DFT results

With GGA-PBEsol, we obtain for La2ScGa9 (P-3m1) an atomic volume of 20 Å3/atom.

Calculations on ordered Sn0.5Si0.5S2 (C2, No. 5) with GGA-PBEsol yield an atomic volume of 27 Å3/atom.

Calculations on ordered Cd0.5Hg0.5Te (P-4m2, No. 115) (uniaxial strain ε = +2% along [100]) with GGA-PBEsol yield an atomic volume of 35 Å3/atom.

With PET-MAD-S 1.6 (machine-learned potential), we obtain for Cs2Pb2Cl3Br3 (P4mm, No. 99) an atomic volume of 39 Å3/atom.

With rigid-ion Morse (force field), we obtain for Sr2ZrTiO6 (P4mm, No. 99) (6 GPa) (remark: doubtful) an atomic volume of 13 Å3/atom.

Calculations on In2AlN3 (C2/m, No. 12) with PET-OMAD-S (machine-learned potential) yield an atomic volume of 11 Å3/atom.

Calculations on TiVO4 (P21/m, No. 11) (-3% (100) biaxial strain) with GGA-PBE (remark: doubtful: the cells may differ in a second way, such as a distortion that only some of them made, so their differences needn't come from the stated change) yield an atomic volume of 15 Å3/atom.

With GGA-PBEsol, we obtain for InScAlN3 (P21, No. 4) an atomic volume of 13 Å3/atom.

With LDA, we obtain for Cd3SSeTe (P3m1, No. 156) (+3% (0001) biaxial strain) an atomic volume of 29 Å3/atom.

Calculations on Zr2SiO3 (P-6m2, No. 187) with GGA-PBEsol yield an atomic volume of 13 Å3/atom.

With PBE+D3, we obtain for Ag6AsPO8 (P23, No. 195) (4 GPa) an atomic volume of 14 Å3/atom.

With GGA-PBEsol, we obtain for PbSiGe2 (P3m1, No. 156) (+1% (0001) biaxial strain) an atomic volume of 26 Å3/atom.